According to HSE06-D3//r²SCAN+rVV10, B2H6 adsorbed on dried amorphous SiO2, with strained, exposed Si and 1.4 free OH per nm² (coverage 0.69 per nm², intact) (remark: the same calculation in r2SCAN+rVV10 missed its lab check; one small patch, and a learned potential made the glass; the surface is metastable, as it has a lower form) has a ΔE_ads (negative means binding) of -0.45 eV.